Simulation summary

With DFT-LDA, we obtain for CuGaC4N4 (P-43m) a calculated band gap of 3.32 eV.
With HSE, we obtain for MnAlSn intermetallic (Pnma) (+0.8% biaxial strain in the (001) plane) a calculated band gap of 1.78 eV.